First-principles data

## gaseous BMe3(PH3), name: trimethyl(phosphine)boron
ωB97M-V//ωB97X-D3(BJ) results
remark: not checked against measurements; the ion is at best metastable
vertical detachment energy (VDE) of the anion as a loosely bound fragment complex: 2.14 eV